Calculated properties

low-density a-InGaZnO$_4$ model with ρ = 4.75 g·cm⁻³, O atom (bonded to 1 In and 2 Zn at 1.86 to 2.05 Å), melt-quench model no. 1, without defects; HSE06 on r2SCAN geometries (remark: such values missed their lab check; a learned potential made the glass); ¹⁷O quadrupole coupling constant (C_Q) 4.43 MHz
non-crystalline In–Ga–Zn oxide with [In]:[Ga]:[Zn] = 1:3:2, O atom (bonded to 3 Ga at 1.87 to 1.96 Å), melt-quench model no. 7, without defects; LAK on r2SCAN geometries (remark: such values missed their lab check; a learned potential made the glass); ¹⁷O quadrupole coupling constant (C_Q) 4.48 MHz